Calculated properties

orthorhombic Cu<sub>2</sub>Co<sub>5</sub>Ru [Immm, orthorhombic] was studied in vdW-DF2, where its electronic density of states near the Fermi level (within about 0.4 eV) equals 1.409 states/eV per atom, its electron spin polarization in an energy window around E<sub>F</sub> equals -42.96 % and its max. atomic spin moment m<sub>s</sub> equals 1.413 μB.